Simulation summary

crystal	system	theory	remark	result
the aqueous equilibrium [TiO(OH)4]²⁻ + H4SiO4 ⇌ [Ti(H3SiO4)(OH)5]²⁻	ligand, in any protonation state: silicate	PBE0-D3(BJ)/SMD//B3LYP-D4 with 12 explicit outer waters	not checked against measurements, and ωB97M-V/SMD's mean absolute error on binding constants is 1.8 log units	log10 of the equilibrium constant at 25 °C 3.2
aqueous ligand substitution [SbF2(OH)4]⁻ + HF → [SbF3(OH)3]⁻ + H2O	-	r2SCAN-D4/SMD//B3LYP-D4 with 12 explicit outer waters	not checked against measurements, and ωB97M-V/SMD's mean absolute error on binding constants is 1.8 log units	log10 of the equilibrium constant at 25 °C 2.3
aqueous complex formation ([Zr(OH)2(H2O)6]^2+ + H2O2 = [Zr(O2)(H2O)6]^2+ + 2 H2O)	ligand, in any protonation state: peroxide	ωB97M-V/SMD//B3LYP-D4 with 12 explicit outer waters plus a DLPNO-CCSD(T) correction found without them	not checked against measurements, and ωB97M-V/SMD's mean absolute error on binding constants is 1.8 log units	log10 of the equilibrium constant at 25 °C 9.1
the aqueous equilibrium [TaF(OH)4(H2O)] + HF ⇌ [TaF2(OH)3(H2O)] + H2O	-	r2SCAN-D4/SMD//B3LYP-D4 with no outer waters	not checked against measurements, and ωB97M-V/SMD's mean absolute error on binding constants is 8.1 log units	log10 of the equilibrium constant at 25 °C 9.0
the aqueous equilibrium [Zr(OH)4(H2O)2] + NCS⁻ + H⁺ ⇌ [Zr(NCS)(OH)3(H2O)2] + H2O	ligand, in any protonation state: thiocyanate	ωB97M-V/C-PCM//B3LYP-D4 with no outer waters and a literature proton hydration energy	not checked against measurements, and ωB97M-V/SMD's mean absolute error on binding constants is 8.1 log units	log10 of the equilibrium constant at 25 °C 6.2
reaction [Si(OH)4] + C6H6O2 ⇌ [Si(C6H5O2)(OH)3] + H2O in aqueous solution	ligand, in any protonation state: catecholate	ωB97M-V/SMD//B3LYP-D4 with 12 explicit outer waters	not checked against measurements, and ωB97M-V/SMD's mean absolute error on binding constants is 1.8 log units	log10 of the equilibrium constant at 25 °C -3.4; standard Gibbs energy of reaction at 25 °C 19.4 kJ/mol
aqueous ligand substitution [CrO2(O2)(OH)]⁻ + H2O2 → [CrO(O2)2(OH)]⁻ + H2O	ligand, in any protonation state: peroxide	DLPNO-CCSD(T)/CBS//B3LYP-D4 plus ωB97M-V/SMD solvation with no outer waters	not checked against measurements, and ωB97M-V/SMD's mean absolute error on binding constants is 8.1 log units; a large T1 diagnostic	log10 of the equilibrium constant at 25 °C 3.4
formation of [ReO3F(H2O)2] from [ReO3(OH)(H2O)] and HF in aqueous solution	-	ωB97M-V/SMD//B3LYP-D4 with 12 explicit outer waters plus a DLPNO-CCSD(T) correction found without them	not checked against measurements, and ωB97M-V/SMD's mean absolute error on binding constants is 1.8 log units; a species may have a lower form	log10 of the equilibrium constant at 25 °C 3.9
the aqueous equilibrium [Sb(OH)3] + Cl⁻ + H⁺ ⇌ [SbCl(OH)2] + H2O	-	ωB97M-V/SMD//B3LYP-D4 with no outer waters and a literature proton hydration energy	not checked against measurements, and ωB97M-V/SMD's mean absolute error on binding constants is 8.1 log units	log10 of the equilibrium constant at 25 °C 5.9; standard Gibbs energy of reaction at 25 °C -33.8 kJ/mol
reaction [SiF3(OH)(H2O)2] + HF ⇌ [SiF4(H2O)2] + H2O in aqueous solution	-	r2SCAN-D4/SMD//B3LYP-D4 with 12 explicit outer waters	not checked against measurements, and ωB97M-V/SMD's mean absolute error on binding constants is 1.8 log units	log10 of the equilibrium constant at 25 °C 5.1
formation of [Ge(HO2)(OH)3(H2O)] from [Ge(OH)4] and H2O2 in aqueous solution	ligand, in any protonation state: peroxide	ωB97M-V/SMD//B3LYP-D4 with 12 explicit outer waters plus a DLPNO-CCSD(T) correction found without them	not checked against measurements, and ωB97M-V/SMD's mean absolute error on binding constants is 1.8 log units	log10 of the equilibrium constant at 25 °C -2.8
Hf(OH)4(H2O)2 + C3H7NO2 = Hf(C3H6NO2)(OH)3(H2O) + 2 H2O (aqueous)	ligand, in any protonation state: L-alaninate	ωB97M-V/SMD//B3LYP-D4 with 12 explicit outer waters	not checked against measurements, and ωB97M-V/SMD's mean absolute error on binding constants is 1.8 log units	log10 of the equilibrium constant at 25 °C 1.4; standard Gibbs energy of reaction at 25 °C -7.8 kJ/mol
formation of [HfF(OH)5]²⁻ from [Hf(OH)6]²⁻ and HF in aqueous solution with release of H2O	-	PBE0-D3(BJ)/SMD//B3LYP-D4 with no outer waters	not checked against measurements, and ωB97M-V/SMD's mean absolute error on binding constants is 8.1 log units	log10 of the equilibrium constant at 25 °C 13.9
aqueous ligand substitution [CrOF4(OH)]⁻ + HF → [CrOF5]⁻ + H2O	-	ωB97M-V/SMD//B3LYP-D4 with 12 explicit outer waters plus a DLPNO-CCSD(T) correction found without them	not checked against measurements, and ωB97M-V/SMD's mean absolute error on binding constants is 1.8 log units; a large T1 diagnostic; a relaxation didn't converge; a species often fell apart among outer waters	log10 of the equilibrium constant at 25 °C -9.5
reaction [TaO(OH)3(H2O)2] + H4SiO4 ⇌ [Ta(H3SiO4)(OH)4(H2O)] + H2O in aqueous solution	ligand, in any protonation state: silicate	ωB97M-V/SMD//B3LYP-D4 with 12 explicit outer waters	not checked against measurements, and ωB97M-V/SMD's mean absolute error on binding constants is 1.8 log units	log10 of the equilibrium constant at 25 °C 4.1; standard Gibbs energy of reaction at 25 °C -23.1 kJ/mol
proton-assisted ligand exchange of aqueous [TaO(OH)3(H2O)2] with Br⁻ ([TaO(OH)3(H2O)2] + Br⁻ + H⁺ ⇌ [TaBr(OH)4(H2O)] + H2O)	-	DLPNO-CCSD(T)/CBS//B3LYP-D4 plus ωB97M-V/SMD solvation with no outer waters and a literature proton hydration energy	not checked against measurements, and ωB97M-V/SMD's mean absolute error on binding constants is 8.1 log units	log10 of the equilibrium constant at 25 °C 2.1
the aqueous equilibrium [NbO(OH)3(H2O)2] + HSO4⁻ + H⁺ ⇌ [Nb(SO4)(OH)3(H2O)2] + H2O	ligand, in any protonation state: sulfate	PBE0-D3(BJ)/SMD//B3LYP-D4 with no outer waters and a literature proton hydration energy	not checked against measurements, and ωB97M-V/SMD's mean absolute error on binding constants is 8.1 log units	log10 of the equilibrium constant at 25 °C 4.5
reaction [Ti(OH)4(H2O)2] + H3PO4 ⇌ [TiO(HPO4)(H2O)4] + H2O in aqueous solution	ligand, in any protonation state: phosphate	DLPNO-CCSD(T)/CBS//B3LYP-D4 plus ωB97M-V/SMD solvation with no outer waters	not checked against measurements, and ωB97M-V/SMD's mean absolute error on binding constants is 8.1 log units	log10 of the equilibrium constant at 25 °C 14.4
the aqueous equilibrium [Ti(OH)4(H2O)2] + H2PO2⁻ + H⁺ ⇌ [Ti(H2PO2)(OH)3(H2O)2] + H2O	ligand, in any protonation state: hypophosphite	ωB97M-V/SMD//B3LYP-D4 with 12 explicit outer waters plus a DLPNO-CCSD(T) correction found without them	not checked against measurements, and ωB97M-V/SMD's mean absolute error on binding constants is 1.8 log units	log10 of the equilibrium constant at 25 °C 10.6
the aqueous equilibrium [MoO4]²⁻ + H3PO4 ⇌ [MoO2(PO4)(OH)(H2O)]²⁻	ligand, in any protonation state: phosphate	DLPNO-CCSD(T)/CBS//B3LYP-D4 plus ωB97M-V/SMD solvation with no outer waters	not checked against measurements, and ωB97M-V/SMD's mean absolute error on binding constants is 8.1 log units	log10 of the equilibrium constant at 25 °C 6.9
reaction [WO2F4]²⁻ + HF ⇌ [WOF5(OH)]²⁻ in aqueous solution	-	ωB97M-V/SMD//B3LYP-D4 with 12 explicit outer waters	not checked against measurements, and ωB97M-V/SMD's mean absolute error on binding constants is 1.8 log units	log10 of the equilibrium constant at 25 °C -8.6; standard Gibbs energy of reaction at 25 °C 49.2 kJ/mol
reaction [Ge(C6H4O2)(OH)2(H2O)] + C6H6O2 ⇌ [Ge(C6H4O2)2(H2O)2] + H2O in aqueous solution	ligand, in any protonation state: catecholate	ωB97M-V/SMD//B3LYP-D4 with no outer waters	not checked against measurements, and ωB97M-V/SMD's mean absolute error on binding constants is 8.1 log units	log10 of the equilibrium constant at 25 °C -1.2; standard Gibbs energy of reaction at 25 °C 6.8 kJ/mol
aqueous ligand substitution [TaO(OH)4(H2O)]⁻ + H4SiO4 → [TaO(H3SiO4)(OH)3(H2O)]⁻ + H2O	ligand, in any protonation state: silicate	ωB97M-V/SMD//B3LYP-D4 with no outer waters	not checked against measurements, and ωB97M-V/SMD's mean absolute error on binding constants is 8.1 log units	log10 of the equilibrium constant at 25 °C 4.6; standard Gibbs energy of reaction at 25 °C -26.4 kJ/mol
aqueous equilibrium [WO3(OH)]⁻ + C6H6O2 ⇌ [WO2(C6H4O2)(OH)(H2O)]⁻	ligand, in any protonation state: catecholate	DLPNO-CCSD(T)/CBS//B3LYP-D4 plus ωB97M-V/SMD solvation with no outer waters	not checked against measurements, and ωB97M-V/SMD's mean absolute error on binding constants is 8.1 log units	log10 of the equilibrium constant at 25 °C 3.4
proton-assisted ligand exchange of aqueous [TaO(OH)3(H2O)2] with Cl⁻ ([TaO(OH)3(H2O)2] + Cl⁻ + H⁺ ⇌ [TaCl(OH)4(H2O)] + H2O)	-	DLPNO-CCSD(T)/CBS//B3LYP-D4 plus ωB97M-V/SMD solvation with no outer waters and a literature proton hydration energy	not checked against measurements, and ωB97M-V/SMD's mean absolute error on binding constants is 8.1 log units	log10 of the equilibrium constant at 25 °C 6.0
formation of [Sb(NH2OH)(OH)3] from [Sb(OH)3] and NH2OH in aqueous solution	ligand, in any protonation state: hydroxylamine	ωB97M-V/C-PCM//B3LYP-D4 with no outer waters	not checked against measurements, and ωB97M-V/SMD's mean absolute error on binding constants is 8.1 log units	log10 of the equilibrium constant at 25 °C -0.9
reaction [WO(OH)3(H2O)2] + HF ⇌ [WOF(OH)2(H2O)2] + H2O in aqueous solution	-	LC-ωPBE-D3(BJ)/SMD//B3LYP-D4 with no outer waters	not checked against measurements, and ωB97M-V/SMD's mean absolute error on binding constants is 8.1 log units	log10 of the equilibrium constant at 25 °C 8.2
VO2Cl(OH)- + Cl- + H+ = VO2Cl2- + H2O (aqueous)	-	ωB97M-V/SMD//B3LYP-D4 with 12 explicit outer waters plus a DLPNO-CCSD(T) correction found without them	not checked against measurements, and ωB97M-V/SMD's mean absolute error on binding constants is 1.8 log units; a large T1 diagnostic	log10 of the equilibrium constant at 25 °C -0.9
aqueous ligand substitution [SiO(OH)3]⁻ + C7H6O3 → [Si(C7H4O3)(OH)3]⁻ + H2O	ligand, in any protonation state: salicylate	DLPNO-CCSD(T)/CBS//B3LYP-D4 plus ωB97M-V/SMD solvation with no outer waters	not checked against measurements, and ωB97M-V/SMD's mean absolute error on binding constants is 8.1 log units	log10 of the equilibrium constant at 25 °C 5.6
proton-assisted ligand exchange of aqueous [Pt(OH)4(H2O)2] with Cl⁻ ([Pt(OH)4(H2O)2] + Cl⁻ + H⁺ ⇌ [PtCl(OH)3(H2O)2] + H2O)	-	ωB97M-V/SMD//B3LYP-D4 with 12 explicit outer waters plus a DLPNO-CCSD(T) correction found without them	not checked against measurements, and ωB97M-V/SMD's mean absolute error on binding constants is 1.8 log units	log10 of the equilibrium constant at 25 °C 8.4
reaction [NbOF2(OH)(H2O)2] + HF ⇌ [NbOF3(H2O)2] + H2O in aqueous solution	-	PBE0-D3(BJ)/SMD//B3LYP-D4 with no outer waters	not checked against measurements, and ωB97M-V/SMD's mean absolute error on binding constants is 8.1 log units	log10 of the equilibrium constant at 25 °C 6.6
Ti(OH)4(H2O)2 + C4H4O4 = TiO(C4H2O4)(H2O)3 + 2 H2O (aqueous)	ligand, in any protonation state: maleate	DLPNO-CCSD(T)/CBS//B3LYP-D4 plus ωB97M-V/SMD solvation with no outer waters	not checked against measurements, and ωB97M-V/SMD's mean absolute error on binding constants is 8.1 log units	log10 of the equilibrium constant at 25 °C 14.9